r2SCAN predicts that Cu3BiO4 (space group Pm-3n) has a log-log slope of magnetic moment versus volume of 0.36 and a B of 169 GPa.

r²SCAN+U gives Ba2CaCuMo2F14 (space group C2/c) a net spin moment of 0.25 μ_B/atom.

r²SCAN+rVV10 predicts that C14H16O4 (space group P-1) has an enthalpy of formation of -0.27 eV/atom.

r²SCAN+U predicts that Np4CdO12 (space group C2/m) has a first-neighbor distance r(Np–O) of 2.05 Å and a first-neighbor distance r(Cd–O) of 2.26 Å.

r2SCAN gives PtZnNa2O4 (space group P2/m) a first-neighbor distance r(Pt–O) of 2.04 Å, a first-neighbor distance r(Zn–O) of 2.11 Å and a first-neighbor distance r(Na–O) of 2.31 Å.

r2SCAN gives A-site-ordered perovskite Sn4Cu3SrO12 a net spin moment of 0.15 μ_B/atom.

r²SCAN+rVV10 gives Tl4TiS4 (space group P21/c) a first-neighbor distance r(Ti–S) of 2.25 Å and a first-neighbor distance r(Tl–S) of 2.95 Å.

r2SCAN predicts that PdMg2O4 (space group Imma) has an average electron effective mass of 0.86 m_e.

r2SCAN predicts that AlMgLa2 (space group P4/mmm) has a K0 of 40 GPa.

r²SCAN+U predicts that V2Fe2O7 (space group C2/m) has an energy separation to the next valence band of the same spin of 0.29 eV.

r²SCAN+rVV10 gives C11H11N3O (space group P21) an atomic volume of 9.1 Å^3/atom.

r²SCAN+rVV10 predicts that AuNp2Sb4 (space group P-4m2) has an enthalpy of formation of -0.65 eV/atom.

r²SCAN+U predicts that FeAc2SbO7 (space group Imma) has an atomic volume of 14.3 Å^3/atom.

r2SCAN gives PdCaSr2Ba (space group P4/mmm) a width of the hyperbolic frequency range of 0.00 eV and an average interband ε₂ between 800 and 2500 nm of 23.

r²SCAN+rVV10 predicts that W7MoSe16 (space group P-6m2) has a W 5d orbital occupancy per atom of 5.0, an occupied W 5d band center relative to the valence band maximum of -3.21 eV, a Mo 4d orbital occupancy per atom of 5.3, an occupied Mo 4d band center relative to the valence band maximum of -3.00 eV, a Se 4p orbital occupancy per atom of 4.2 and an occupied Se 4p band center relative to the valence band maximum of -3.74 eV.

r2SCAN predicts that NiPdCuSb (space group F-43m) has a Sb 5s orbital occupancy per atom of 1.6, an occupied Sb 5s band centre relative to EF of -10.83 eV, a Sb 5p orbital occupancy per atom of 3.6 and an occupied Sb 5p band centre relative to EF of -4.84 eV.